monoclinic HgTl2PbCl4 (No. 12) by GGA-PBEsol -> minimum optical phonon frequency ω_min at the Γ point (imaginary modes negative) 15.93 cm^-1
tetragonal AlBN2 (No. 115), +1.5% biaxial strain in (110), no Poisson relaxation by PET-MAD-S 1.6 (machine-learned potential) -> minimum optical phonon frequency ω_min at the Γ point (imaginary modes negative) 434.0 cm^-1
rhombohedral LaPdNiZn (No. 160) by PET-OMat-S (machine-learned potential) -> minimum optical phonon frequency ω_min at the Γ point (imaginary modes negative) 80.16 cm^-1
ScNiGe (P63mc) by PET-OMat-S (machine-learned potential) -> minimum optical phonon frequency ω_min at the Γ point (imaginary modes negative) 86.57 cm^-1
SbSe (P-3m1) by LDA -> minimum optical phonon frequency ω_min at the Γ point (imaginary modes negative) 25.63 cm^-1
tetragonal ZnGa2Se4 (No. 111) by PET-OMat-S (machine-learned potential) -> minimum optical phonon frequency ω_min at the Γ point (imaginary modes negative) 71.07 cm^-1
orthorhombic PbCdSnTe3 (No. 44) by r²SCAN -> minimum optical phonon frequency ω_min at the Γ point (imaginary modes negative) -43.04 cm^-1
trigonal Rh3P3I5Br (No. 157) by r²SCAN+D3(BJ) -> minimum optical phonon frequency ω_min at the Γ point (imaginary modes negative) 42.59 cm^-1
tetragonal Ac2SeSBr2 (No. 115), +1.5% biaxial strain in (001), no Poisson relaxation by GGA-PBEsol -> minimum optical phonon frequency ω_min at the Γ point (imaginary modes negative) 51.76 cm^-1, mean electronic dielectric constant ε∞ 5.127, isotropically averaged refractive index n(λ → ∞) 2.264, linear birefringence (e-ray index minus o-ray index) -0.121
Pt2SSe3 (Cm), at 2 GPa by r²SCAN+D3(BJ) -> minimum optical phonon frequency ω_min at the Γ point (imaginary modes negative) 95.58 cm^-1
tetragonal K2NaInF6 (No. 87) by SevenNet-l3i5 (machine-learned potential) -> minimum optical phonon frequency ω_min at the Γ point (imaginary modes negative) -36.33 cm^-1
Ba2Zn3Ga (Pmm2) by HSE -> minimum optical phonon frequency ω_min at the Γ point (imaginary modes negative) 50.85 cm^-1
tetragonal LaLuScMg3 (No. 139) by MACE-MPA-0 (machine-learned potential) -> minimum optical phonon frequency ω_min at the Γ point (imaginary modes negative) 41.14 cm^-1
cubic HgF2 by rev-vdW-DF2 -> minimum optical phonon frequency ω_min at the Γ point (imaginary modes negative) 190.2 cm^-1
monoclinic Ag2HgSnS3Se (No. 8), uniaxially strained by -2% along [010] by PET-MAD-S 1.6 (machine-learned potential) -> minimum optical phonon frequency ω_min at the Γ point (imaginary modes negative) 22.23 cm^-1
solid hydrogen peroxide (HO), biaxial ε∥ = +2.4%, (110) plane by rVV10 -> minimum optical phonon frequency ω_min at the Γ point (imaginary modes negative) 94.68 cm^-1
monoclinic Cd3ZnS3Te (No. 6), biaxial ε∥ = +1%, (010) plane by MACE-MPA-0+D3(BJ) (machine-learned potential) -> minimum optical phonon frequency ω_min at the Γ point (imaginary modes negative) 37.95 cm^-1
tetragonal ZrCl4 (No. 121), at 8 gigapascals by SevenNet-l3i5+D3(BJ) (machine-learned potential) -> minimum optical phonon frequency ω_min at the Γ point (imaginary modes negative) 90.03 cm^-1
tetragonal Au3CuCl4 (No. 121) by r²SCAN -> minimum optical phonon frequency ω_min at the Γ point (imaginary modes negative) -77.34 cm^-1
rhombohedral Sc2ZnAl3 (No. 166) by GGA-PBEsol -> minimum optical phonon frequency ω_min at the Γ point (imaginary modes negative) 118.3 cm^-1, phonon-limited in-plane resistivity ρab at 300 K 22.74 μΩ-cm, phonon contribution to the c-axis resistivity at 300 K 18.53 μΩ-cm, electron-phonon mass enhancement parameter λ 0.297, electronic mean free path ℓ at 300 K 6.319 nm
tetragonal La2TiNbGe2 (No. 115), biaxial ε∥ = +1%, (001) plane by r²SCAN -> minimum optical phonon frequency ω_min at the Γ point (imaginary modes negative) 77.07 cm^-1
cubic PdZn2 (No. 225), using the PdAl2 cell parameters by GGA-PBEsol -> minimum optical phonon frequency ω_min at the Γ point (imaginary modes negative) 151.0 cm^-1
hexagonal AuCd5 (No. 189) by GGA-PBEsol -> minimum optical phonon frequency ω_min at the Γ point (imaginary modes negative) 59.37 cm^-1, phonon-limited in-plane resistivity ρab at 300 K 7.315 μΩ-cm, phonon contribution to the c-axis resistivity at 300 K 5.068 μΩ-cm, electron-phonon mass enhancement parameter λ 0.266, electronic mean free path ℓ at 300 K 22.21 nm
orthorhombic NiB (No. 63), shear strain of +3% between the [010] and [100] directions by r²SCAN -> minimum optical phonon frequency ω_min at the Γ point (imaginary modes negative) 204.7 cm^-1
triclinic C5H3ClN2O2 (No. 1) by HSE06+D3(BJ) -> minimum optical phonon frequency ω_min at the Γ point (imaginary modes negative) 55.94 cm^-1
BaSnN2 (I-42d) by HSE -> minimum optical phonon frequency ω_min at the Γ point (imaginary modes negative) 97.91 cm^-1
orthorhombic Ta2Al3Si (No. 69) by r²SCAN -> minimum optical phonon frequency ω_min at the Γ point (imaginary modes negative) 85.99 cm^-1
orthorhombic Ti2RuSi2 (No. 71), biaxial ε∥ = -0.8%, (001) plane by HSE -> minimum optical phonon frequency ω_min at the Γ point (imaginary modes negative) 150.2 cm^-1
monoclinic Au2HgSiSSe3 (No. 8), using the Ag2HgSiSSe3 cell parameters by r²SCAN -> minimum optical phonon frequency ω_min at the Γ point (imaginary modes negative) 19.39 cm^-1
ScAlN2 (Pmc21), -0.75% uniaxial strain along [010] by GGA-PBEsol -> minimum optical phonon frequency ω_min at the Γ point (imaginary modes negative) 126.6 cm^-1, directionally averaged lattice thermal conductivity κL at 300 K 39.93 W/(m K), mean κ_lat of the monoisotopic crystal at T = 300 K 39.94 W/(m K)
Ti3CuZn2 (P4/mmm) by HSE -> minimum optical phonon frequency ω_min at the Γ point (imaginary modes negative) 103.2 cm^-1
Mg3Mn2HgS6 (P3m1) by r²SCAN (remark: not the ground state) -> minimum optical phonon frequency ω_min at the Γ point (imaginary modes negative) 25.05 cm^-1